Computed values

We ran r²SCAN on LaBiAl2O6 (space group P42/mcm, No. 132) (-3% (001) biaxial strain, out-of-plane dimension fixed) and found that its calculated direct band gap is 3.574 eV.